When the (010) orthorhombic Ga$_3$AlN$_4$ surface (Pmn2$_1$, orthorhombic) is calculated with r²SCAN, the VBM depth below vacuum is 5.9 eV. When monoclinic Cs$_3$AsTe$_3$ (P2$_1$/c, monoclinic) is calculated with r2SCAN+rVV10, the compression modulus is 14 GPa. We ran Ziman's formula (on r2SCAN's electron-phonon coupling, with PBEsol's spin-orbit correction) on orthorhombic TiWSi$_4$ (F222, orthorhombic) (spin-orbit: if heavy) and found that its temperature coefficient of the phonon-limited resistivity at 300 K (r2SCAN, with any spin-orbit correction) is 0.406 % per K. When Cs(OF2)(PF6) (P-1) is calculated with HSE, the calculated electronic band gap is 6.0 eV. We ran HSE on HgB2Se2 (R-3m) and found that its HSE06 Fermi surface complexity factor for electrons is 10.7, its HSE06 electron effective mass along the lightest direction is 0.06 m_0, its m$_e$* (HSE06, heaviest direction) is 0.55 m_0, its smallest HSE06 direct gap between the first and second conduction bands near the band edge is 1.39 eV, its assured electron Fermi-surface complexity factor N$_v$*K* at the HSE06 level is 10.7 and its assured electron DOS mass m$_{de}$ calculated with the HSE06 hybrid functional is 0.40 m_0. We ran r2SCAN+rVV10 on orthorhombic CaPdO$_3$ (Cmcm, orthorhombic) and found that its G is 85 GPa and its E is 218 GPa. We ran r2SCAN+U with independent particles and HSE06's gap, at long wavelengths on rhombohedral TiVO$_3$ (R$\bar{3}$, rhombohedral) (gap: HSE06, wavelength: 589, thickness: 500) and found that its index of refraction n(λ → ∞) at the independent-particle level is 2.79 and its IPA birefringence Δn(0) in the static limit is 0.112. When HfSi2As2S2 (P-3m1) (temperature: 300) is calculated with HSE06+D3, the lattice thermal conductivity (LTC) along the highest-LTC direction, HSE06-BTE, 300 K is 37.66 W/(m K), the mean phonon thermal conductivity κ$_{ph}$ at 300 K for isotopically pure material (Boltzmann transport, HSE06) is 26.25 W/(m K), the fractional four-phonon scattering rate Γ$_4$/Γ$_{tot}$ of heat-carrying phonons at 300 K from the HSE06 Boltzmann transport equation (BTE) is 9.4 %, the mean free path above which phonons carry half of the heat at 300 K (Boltzmann transport, HSE06) is 110.2 nm, the BTE-calculated a-axis lattice thermal conductivity κ$_L$ at T = 300 K at the HSE06 level is 37.66 W/(m K) and the bb component of the lattice thermal conductivity tensor at 300 K (BTE with HSE06 force constants) is 37.66 W/(m K). When orthorhombic Sc$_2$GeS$_5$ (Imm2, orthorhombic) is calculated with r²SCAN, the compression modulus is 53 GPa. We ran r2SCAN+rVV10 on CdWN2 (P63mc) (no spin) and found that its cell volume per atom is 12 Å^3/atom. When the (01$\bar{1}$3) trigonal Pb$_2$CdS$_3$ surface (P$\bar{3}$m1, trigonal) is calculated with r²SCAN, the surface energy σ is 0.3 J m⁻². When the (203) monoclinic CdSb$_2$Se$_2$S$_2$ surface (C2/m, monoclinic) is calculated with r2SCAN+D4, the surface energy σ is 0.3 J m⁻². We ran Boltzmann equation in the hybrid HSE06 on orthorhombic RbVTeO$_6$ (Ima2, orthorhombic) (temperature: 300) and found that its average lattice thermal conductivity at 300 K (HSE06) is 2 W/(m K), its smallest eigenvalue of κ$_{lat}$ (HSE06, phonon BTE, T = 300 K) is 1.49 W/(m K), its lattice thermal conductivity anisotropy ratio κ$_{max}$/κ$_{min}$ at 300 K (BTE, HSE06) is 1.75, its mean fractional phonon linewidth ⟨Γ/ω⟩ at T = 300 K from HSE06 is 3.4 % and its κ$_C$/(κ$_P$ + κ$_C$) at 300 K (phonon BTE, HSE06) is 26.08 %. We ran r2SCAN+U on rhombohedral VSiO$_3$ (R$\bar{3}$, rhombohedral) and found that its formation energy from the elements is -2.7 eV per atom. When the (11$\bar{2}$6) rhombohedral SrCdSeS surface (R3m, rhombohedral) is calculated with r2SCAN+rVV10, the surface energy σ is 0.7 J m⁻². We ran r²SCAN on the (0001) trigonal SnBi$_2$Sb$_2$ surface (P$\bar{3}$m1, trigonal) and found that its surface energy σ is 0.3 J m⁻². We ran r²SCAN on cubic Ru$_3$OsSi$_4$ (Im$\bar{3}$m, cubic) and found that its lowest principal value of ρ$_e$-ph at 300 K from the r2SCAN functional is 4.27 uOhm cm, its resistivity ratio of the least conductive to the most conductive direction at the r2SCAN level is 1.00, its electrical resistivity due to phonon scattering at 77 K, calculated with Ziman's formula and the r2SCAN functional is 0.61 uOhm cm, its r2SCAN relative temperature coefficient of the electron-phonon resistivity, d(ln ρ)/dT, at 300 K is 0.380 % per K, its r2SCAN Drude scattering time τ at 300 K is 29.4 fs and its intraband plasma energy at the r2SCAN level is 6.25 eV. When NaLaSnTe3 (Imm2) is calculated with r2SCAN+rVV10, the ρ is 5.47 g/cc, the signed distance to the hull of all other phases (positive above) is 26 meV/atom and the cohesive energy per atom is 3.89 eV per atom. We ran r2SCAN+rVV10 on TlGaO2 (Ima2) and found that its cell volume per atom is 15 Å^3/atom. When rhombohedral LiLa$_3$Al$_6$Th$_4$Si$_6$O$_{10}$ (R3m, rhombohedral) is calculated with r²SCAN, the formation energy from the elements is -2.2 eV per atom. When orthorhombic PtGeIrAsS$_2$ (Pca2$_1$, orthorhombic) is calculated with r2SCAN+rVV10, the magnetization M is 0.0 μB/atom. When rhombohedral CsY$_7$Bi$_2$Te$_6$ (R$\bar{3}$m, rhombohedral) is calculated with r2SCAN+rVV10, the formation energy from the elements is -1.5 eV per atom. We ran r²SCAN on orthorhombic AlV$_6$S$_{12}$ (Imm2, orthorhombic) and found that its formation energy from the elements is -1.2 eV per atom. We ran HSE on tetragonal BaSr$_2$GaO$_4$F (I4/mcm, tetragonal) and found that its lattice thermal conductivity (LTC) along the highest-LTC direction, HSE06-BTE, 300 K is 2.49 W/(m K). We ran phonons alone in r2SCAN, at 300 K on tetragonal Zr$_2$N (I4$_1$/amd, tetragonal) (spin-orbit: if heavy) and found that its r2SCAN electron-phonon resistivity at 300 K, SOC-corrected where applicable is 46.21 uOhm cm and its electronic mean free path ℓ at T = 300 K from r²SCAN, with any spin–orbit coupling correction included is 4.9 nm. When cubic Ba$_2$RuH$_6$ (Fm$\bar{3}$m, cubic) (gap: G0W0, wavelength: 193, period: 100, width: 30, height: 150) is calculated with r2SCAN with the gap of G0W0 from r2SCAN, with independent particles, the refractive index n of the film at 193 nm is 2.52 and the film extinction coefficient at 193 nm is 1.11. When monoclinic TlNbO$_2$F$_2$ (Pc, monoclinic) is calculated with r2SCAN+rVV10, the cell volume per atom is 15 Å^3/atom. When Ag2BeGeO4 (I-4) is calculated with r²SCAN, the r2SCAN Boltzmann-transport lattice thermal conductivity κ$_l$ along the best-conducting direction at 300 K is 1.94 W/(m K). When monoclinic Mg$_3$Al$_2$N$_4$ (C2/c, monoclinic) is calculated with HSE, the calculated electronic band gap is 4.1 eV. We ran r²SCAN on the (01$\bar{1}$2) rhombohedral Cs$_2$NaP$_3$O$_9$ surface (R3, rhombohedral) (remark: perhaps lowered by a distortion) and found that its surface energy σ is 0.2 J m⁻². We ran r²SCAN on CaY3O2N2 (P3m1) and found that its magnetization M is 0.0 μB/atom. When orthorhombic SrMgZn$_2$O$_4$ (Pmn2$_1$, orthorhombic) is calculated with r2SCAN, of the electrons alone, at long wavelengths, the linear birefringence is 0.079 and the optical index n is 1.899.